MnRb2I6O18 (#148)
functional: PBE+U
cell volume per atom: 17 Å3/atom

AlB6N4Sb3 (#8)
functional: PET-MAD-S 1.6 (machine-learned potential)
enthalpy of formation: -0.3 eV atom⁻¹

yttrium boride YB6 (#221)
functional: r²SCAN
VRH Poisson's ratio: 0.280
longitudinal acoustic velocity (polycrystalline average): 9.014 km/s
transverse wave speed cT in a polycrystalline solid: 4.983 km/s
Debye characteristic temperature from elastic data: 773.6 K
observed: Debye temperature = 922 K

zinc-blende CdS, +2% uniaxial strain along [001], other dimensions held
functional: GW (G₀W₀@PBE)
calculated Eg: 1.9 eV
observed: unstrained CdS (sphalerite, F-43m): band gap = 2.42 eV (298 K)

trirutile-type Ta2MgO6, at 16 GPa
functional: GLLB-SC
me*: 1.61 mₑ

SnSSe, sheet, +6% biaxial strain in its plane
functional: HSE06@PBE
calculated Eg: 1.8 eV

strontium tin selenide SrSnSe3 (#62)
functional: MACE-MPA-0 (machine-learned potential)
cell volume per atom: 28 Å3/atom

scandium aluminum oxide ScAlO3 (#161), +3% biaxial strain in the (0001) plane
functional: PBE
strain-induced change in total energy: 24.48 meV/atom
mean in-plane stress σ∥ (positive = tensile): 12.53 GPa

AlGaNP (#160)
functional: r²SCAN
enthalpy of formation: -0.5 eV atom⁻¹

ordered Ge0.25Si0.75O2 (#150)
functional: rigid-ion Morse (force field)
energy relative to the P3 ordering: -0.005 meV/atom

Si2GeO6 (#5), +0.8% biaxial strain in the (001) plane
functional: PET-OMat-S (machine-learned potential)
cell volume per atom: 14 Å3/atom

Ag-Cd-Sn compound Ag5CdSn2 (#25), +2% uniaxial strain along [100]
functional: PET-MAD-S 1.6 (machine-learned potential)
cell volume per atom: 19 Å3/atom

MgCd2SeTe2 (#156), +1% biaxial strain in the (0001) plane
functional: PBE0@PBE
calculated minimum direct energy gap: 1.861 eV

ZrHfGe2O8 (#82)
functional: SevenNet-0 (machine-learned potential)
Voigt–Reuss–Hill shear modulus: 79.60 GPa
modulus of elasticity (Hill average): 211.8 GPa
single-crystal elastic constant C11: 365.5 GPa
single-crystal elastic constant C12: 164.3 GPa
single-crystal elastic constant C13: 134.2 GPa
single-crystal elastic constant C33: 296.4 GPa

scandium indium nitride Sc4In3N7 (#12), +2% uniaxial strain along [010]
functional: r²SCAN
strain-induced change in total energy: 3.651 meV/atom
axial stress under uniaxial loading (tensile positive): 4.760 GPa

MnFe10Cu4Ge5 (R-3m)
functional: PBE
enthalpy of formation: 0.1 eV atom⁻¹